Calculated properties

Q: What does PBEsol give for Ga9Nb4Zn (space group #65)?
A: The bulk modulus is 123 GPa.

Task: estimate the r2SCAN+rVV10 result for InSn3GeTe5 (space group R3m).
Answer: bulk modulus 45 GPa

Task: estimate the r2SCAN+rVV10 result for Ga3Ir3Li3NbTa2 (space group #156).
Answer: bulk modulus 194 GPa

Q: What does r2SCAN give for CoFe3Si4 (space group #4)?
A: The bulk modulus is 218 GPa.

Q: What does r2SCAN+rVV10 give for CsGe7P15 (space group #160)?
A: The bulk modulus is 48 GPa.

Task: estimate the PBEsol result for H2InMg2 (space group #139).
Answer: bulk modulus 51 GPa

Task: estimate the r2SCAN+rVV10 result for CaSiYb (space group #216).
Answer: bulk modulus 42 GPa

Task: estimate the r2SCAN result for MnN5SrTh2 (space group #140).
Answer: bulk modulus 155 GPa